Within r²SCAN, Zn3Ba2F10 (space group C2/m) is found to have a crystallographic density D_x of 5.37 g/cm^3, a decomposition energy (negative if stable) of -1 meV/atom and a crystal binding energy relative to isolated atoms of 4.41 eV atom⁻¹.
Ba3TaAs3O (space group Pnma) was studied in r²SCAN, where its crystallographic density D_x equals 5.38 g/cm^3, its decomposition energy (negative if stable) equals -97 meV/atom and its crystal binding energy relative to isolated atoms equals 4.90 eV atom⁻¹.
La4Te3S (space group R-3m) was studied in r2SCAN+rVV10, where its crystallographic density D_x equals 6.40 g/cm^3, its decomposition energy (negative if stable) equals 16 meV/atom, its crystal binding energy relative to isolated atoms equals 5.42 eV atom⁻¹ and its DOS(E_F) equals 0.55 per eV per atom.
Within r²SCAN, GaCuTeS (space group I2_12_12_1) is found to have a crystallographic density D_x of 5.35 g/cm^3, a decomposition energy (negative if stable) of 66 meV/atom and a crystal binding energy relative to isolated atoms of 3.45 eV atom⁻¹.
alpha-Hf2O(PO4)2 (space group C2/m) was studied in r2SCAN+rVV10, where its crystallographic density D_x equals 5.61 g/cm^3, its decomposition energy (negative if stable) equals -27 meV/atom and its crystal binding energy relative to isolated atoms equals 6.70 eV atom⁻¹.
Within PBEsol, AlHf4N3 (space group P63/mmc) is found to have a crystallographic density D_x of 12.13 g/cm^3, a decomposition energy (negative if stable) of -2 meV/atom and a DOS(E_F) of 0.23 per eV per atom.
Within r2SCAN+rVV10, Mg2Ti3O8 (space group P31c) is found to have a crystallographic density D_x of 3.77 g/cm^3, a decomposition energy (negative if stable) of 52 meV/atom and a crystal binding energy relative to isolated atoms of 6.43 eV atom⁻¹.
When Th3Si2 (P4/mbm) is measured, the density is 9.8 g/cm³ (D5a, calculated from lattice constants, X-ray). Within r²SCAN, Th3Si2 (space group P4/mbm) is found to have a crystallographic density D_x of 9.71 g/cm^3, a decomposition energy (negative if stable) of -53 meV/atom, a crystal binding energy relative to isolated atoms of 6.11 eV atom⁻¹ and a DOS(E_F) of 0.81 per eV per atom.
LaBiMn4O12 (space group P-31m) was studied in r2SCAN+U, where its crystallographic density D_x equals 6.14 g/cm^3 and its decomposition energy (negative if stable) equals -19 meV/atom.
Within r²SCAN, Sc2CdS4 thiospinel is found to have a crystallographic density D_x of 3.51 g/cm^3, a decomposition energy (negative if stable) of -21 meV/atom and a crystal binding energy relative to isolated atoms of 4.81 eV atom⁻¹.
Sc3Sn (space group P63/mmc) was studied in r²SCAN, where its crystallographic density D_x equals 4.62 g/cm^3, its decomposition energy (negative if stable) equals -8 meV/atom, its crystal binding energy relative to isolated atoms equals 4.35 eV atom⁻¹ and its DOS(E_F) equals 0.49 per eV per atom.
Measurements on BaGa2SiS6 (trigonal, R3) find a density of 3.622 g/cm³ (calculated from lattice parameters, X-ray). Within r2SCAN+rVV10, BaGa2SiS6 (space group P1) is found to have a crystallographic density D_x of 3.64 g/cm^3, a decomposition energy (negative if stable) of -18 meV/atom and a crystal binding energy relative to isolated atoms of 4.40 eV atom⁻¹.
InAuTe2 (space group C2/c) was studied in r2SCAN+rVV10, where its crystallographic density D_x equals 7.49 g/cm^3, its decomposition energy (negative if stable) equals 8 meV/atom and its crystal binding energy relative to isolated atoms equals 3.14 eV atom⁻¹.
Within r2SCAN+rVV10, La4Sb3S (space group R-3m) is found to have a crystallographic density D_x of 6.13 g/cm^3, a decomposition energy (negative if stable) of 26 meV/atom, a crystal binding energy relative to isolated atoms of 5.28 eV atom⁻¹ and a DOS(E_F) of 0.30 per eV per atom.
Within r2SCAN+rVV10, PtMg2O4 (space group Imma) is found to have a crystallographic density D_x of 6.67 g/cm^3, a decomposition energy (negative if stable) of 11 meV/atom and a crystal binding energy relative to isolated atoms of 5.04 eV atom⁻¹.
VCu3O4 (space group I-42m) was studied in r2SCAN+U, where its crystallographic density D_x equals 5.40 g/cm^3 and its decomposition energy (negative if stable) equals 6 meV/atom.